Simulation summary

PET-OMat-S (machine-learned potential) run on Co4HfZrSi4 (Cmmm), +2.25% shear strain between [001] and [100] finished: elastic strain energy = 1.713 meV atom⁻¹, shear stress τ = 1.795 GPa
MACE-MPA-0 (machine-learned potential) run on orthorhombic BaSrZr2O6 (Pmm2, orthorhombic), -1% uniaxial strain along [010] finished: elastic strain energy = 1.183 meV atom⁻¹, axial stress under uniaxial loading (tensile positive) = -2.509 GPa
MACE-MPA-0+D3(BJ) (machine-learned potential) run on tetragonal Sr3HfTi2O9 (P4/mmm, tetragonal), +0.8% biaxial strain in the (110) plane finished: elastic strain energy = 1.763 meV atom⁻¹, average in-plane stress (σ_xx + σ_yy)/2 (tensile > 0) = 2.732 GPa
PET-OMat-S (machine-learned potential) run on rhombohedral Ge7Si3 (R3m, rhombohedral), +1.5% uniaxial strain along [0001] finished: elastic strain energy = 2.150 meV atom⁻¹, axial stress under uniaxial loading (tensile positive) = 2.013 GPa
DFT (r2SCAN) run on tetragonal NaBiTe2 (I4_1/amd, tetragonal), +2.25% shear strain between [110] and [001] (remark: doubtful: the cells may differ in a second way, such as a distortion that only some of them made, so their differences needn't come from the stated change) finished: elastic strain energy = -5.071 meV atom⁻¹, shear stress τ = 0.076 GPa
rev-vdW-DF2 run on WGeSiO6 (P2), +0.8% biaxial strain in the (010) plane finished: elastic strain energy = 0.476 meV atom⁻¹, average in-plane stress (σ_xx + σ_yy)/2 (tensile > 0) = 0.685 GPa
DFT-PBEsol run on rhombohedral Zn2GaIn3O8 (R-3m, rhombohedral), -1.2% biaxial strain in the (0001) plane finished: elastic strain energy = 3.523 meV atom⁻¹, average in-plane stress (σ_xx + σ_yy)/2 (tensile > 0) = -3.518 GPa
PET-OMat-S (machine-learned potential) run on SiGe5N8 (Pm), +1.5% biaxial strain in the (010) plane finished: elastic strain energy = 6.938 meV atom⁻¹, average in-plane stress (σ_xx + σ_yy)/2 (tensile > 0) = 5.896 GPa
CHGNet 0.3.0 (machine-learned potential) run on trigonal BaZnO2 (barium zincate) (P3_121, trigonal), +1.5% biaxial strain in the (0001) plane finished: elastic strain energy = 2.490 meV atom⁻¹, average in-plane stress (σ_xx + σ_yy)/2 (tensile > 0) = 1.501 GPa
DFT (LDA) run on trigonal Hg6S2Se3Te (P3m1, trigonal), +1% biaxial strain in the (0001) plane finished: elastic strain energy = 1.554 meV atom⁻¹, average in-plane stress (σ_xx + σ_yy)/2 (tensile > 0) = 0.893 GPa
PET-OMat-S (machine-learned potential) run on orthorhombic LaScAl2O6 (Imm2, orthorhombic), +0.5% uniaxial strain along [001] finished: elastic strain energy = 0.258 meV atom⁻¹, axial stress under uniaxial loading (tensile positive) = 1.561 GPa
AM05 run on monoclinic Ge5Si3 (Cm, monoclinic), -3% uniaxial strain along [010], other dimensions held finished: elastic strain energy = 10.09 meV atom⁻¹, axial stress under uniaxial loading (tensile positive) = -4.968 GPa